DFT results

When the reaction Si-H* + SiH3Cl → Si-SiH2Cl* + H2 on H–Si(110) (every top-layer Si singly H-terminated) (cell footprint 1.25 nm²) is calculated with ωB97M-V//r2SCAN+rVV10 (remark: r2SCAN+rVV10 missed its lab check on barriers), the activation barrier from the adsorbed state is 2.53 eV and the energy of the transition state with respect to the separated reactants is 2.26 eV. When the reaction SiH4 → SiH3* + H* on a-SiO2 in the dried state (surface concentration of free OH: 1.4/nm²) with Si sites that are strained and exposed (cell footprint 1.45 nm²) is calculated with optB88-vdW//r2SCAN+rVV10 (remark: r2SCAN+rVV10 missed its lab check on barriers; one patch of a glass that a learned potential made; the slab has a lower form), the activation barrier from the adsorbed state is 0.44 eV and the energy of the transition state with respect to the separated reactants is 0.02 eV.